{"compound": "neutral Sc atom interacting with a neutral Rb atom in vacuum", "system": "lowest electronic state found, positive if the Rb end is positive", "method": "scalar-relativistic r2SCAN", "μ at 1.2 Å separation [D]": -0.18, "μ at 1.3 Å separation [D]": 0.09, "μ at 1.4 Å separation [D]": 0.36, "μ at 1.5 Å separation [D]": 0.77, "μ at 1.6 Å separation [D]": 1.30, "μ at 1.8 Å separation [D]": 2.29}